| compound | theory | remark | reaction energy with each species adsorbed separately [eV] |
|---|---|---|---|
| decomposition of the BH adsorbate to B and H adatoms on rhodium (100) | r2SCAN+rVV10//rev-vdW-DF2 | not checked against measurements | -0.41 |